Computed values

According to r²SCAN, a neutral N monovacancy in orthorhombic Nb2CN (space group Pmmn, orthorhombic) (supercell size: 32 atoms, reference: pure elements) (remark: doubtful: it includes the strain energy of another functional's geometry) has an E_form of 1.4 eV.